Q: What does DFT-HSE06 give for Cs2(PF6)F2 [C2/m]?
A: The largest unsigned sphere-projected magnetic moment among fluorine sites is 0.48 Bohr magnetons.

Q: What does DFT-r2SCAN give for Ca2CuAg [P4/mmm]?
A: The ε″ (interband, 0.5 eV) is 7.4, the ε″ (interband, 0.75 eV) is 3.3, the ε″ (interband, 1 eV) is 3.6, the ε″ (interband, 1.25 eV) is 6.0, the ε″ (interband, 1.5 eV) is 6.6 and the ε″ (interband, 2 eV) is 8.7.

Task: estimate the r2SCAN+U result for Fr3MnF6 [I4/mmm].
Answer: electron effective mass in the ab plane 2.1 m_0

Q: What does r2SCAN+rVV10 give for Cs6BrF5 [C2/m]?
A: The formation enthalpy is -2.72 eV atom⁻¹.

Q: What does DFT-r2SCAN give for La2IrGe2 [C2/m]?
A: The DOS(EF) (with SOC) is 0.65 per eV per atom.

Task: estimate the DFT-r2SCAN result for Mg2Pd8As [P4/mmm].
Answer: electron occupation of the 4d subshell per palladium atom 9.4, occupied Pd 4d band center relative to the Fermi level -2.62 eV, electron occupation of the 4s subshell per arsenic atom 1.6, occupied As 4s band center relative to the Fermi level -12.23 eV, electron occupation of the 4p subshell per arsenic atom 3.4 and occupied As 4p band center relative to the Fermi level -4.90 eV

Task: estimate the DFT-r2SCAN result for WPtCu [P4/nmm].
Answer: elastic constant C11 458 GPa, elastic constant C12 134 GPa, elastic constant C13 178 GPa, elastic constant C33 304 GPa, elastic constant C44 107 GPa and elastic constant C66 55.6 GPa

Task: estimate the DFT-r2SCAN result for Sc3PdGa3 [C2/m].
Answer: R at λ = 450 nm 42 %, R at λ = 550 nm 49 %, R at λ = 633 nm 52 % and R at λ = 650 nm 53 %

Q: What does DFT-r2SCAN give for Cu3(PO4)F3 [R3]?
A: The hydrostatic pressure coefficient of the energy gap is 14.7 meV/GPa, the calculated band gap volume deformation potential is -0.62 eV, the calculated slope of the minimum direct gap vs. ln(V/V0) is -1.20 eV, the d(log moment)/d(log volume) is -0.04 and the bulk modulus under hydrostatic loading is 42.3 GPa.

Task: estimate the DFT-r2SCAN result for Bi4O3(BO3)2 [P21/c].
Answer: electron mass 9° off the [101] direction 0.61 m_0, electron mass 9° off the [10−1] direction 1.2 m_0 and electron effective mass along b 1.8 m_0

Q: What does DFT-r2SCAN give for Ba3Lu2O6 [I4/mmm]?
A: The electron density-of-states effective mass is 2.1 m_0, the conduction band effective density of states Nc at room temperature is 7.6e+19 cm^-3, the CB1–CB2 separation is 2.05 eV, the hole effective mass mp* is 1.9 m_0, the valence-band density-of-states effective mass is 6.8 m_0 and the valence band effective density of states Nv at room temperature is 4.4e+20 cm^-3.

Task: estimate the DFT-HSE06 result for Sr(H2PO2)2 [C2/c].
Answer: calculated E_gap 7.02 eV